Task: estimate the PBEsol result for Ni3H2Se (P4/nmm).
Answer: magnetic moment per atom 0.0 μB/atom

Q: What does r²SCAN give for Zr8C3N4 (C2/m)?
A: The magnetic moment per atom is 0.0 μB/atom.

Q: What does r²SCAN+rVV10 give for yttrium boride (YB) (R-3m)?
A: The theoretical density is 4.85 g/cc, the ΔE vs. competing phases is 60 meV per atom and the cohesion energy is 5.75 eV atom⁻¹.

Task: estimate the r²SCAN with the gap of HSE06, with independent particles result for TaTiDyCaO4N2 (Pc).
Answer: film k at 193 nm 1.17 and film RI at 193 nm 2.27